1. monoclinic CuMnNi2 (C2/c): PET-OMat-S (machine-learned potential) (remark: not the ground state) V/N 11.6 Å³ per atom